1. Ga2AsN (P-4m2, #115): r²SCAN V/N 16.4 Å³/atom
2. Pb-Bi compound PbBi (P4/mmm, #123): r2SCAN+SOC V/N 32.0 Å³/atom
3. Y2Sc2InGaN6 (C2): MACE-MPA-0 (machine-learned potential) V/N 12.8 Å³/atom
4. SnSiO4 (I-4, #82): r²SCAN V/N 17.8 Å³/atom
5. titanium tungsten carbide TiWC (P3m1, #156): GGA-PBE V/N 12.6 Å³/atom
6. HfSeTe (P3m1, #156): DFT-LDA V/N 25.3 Å³/atom
7. Si2CGe (R3m, #160): DFT-LDA V/N 14.4 Å³/atom
8. Pb2MoWO8 (I-4): PET-OMat-S (machine-learned potential) V/N 15.6 Å³/atom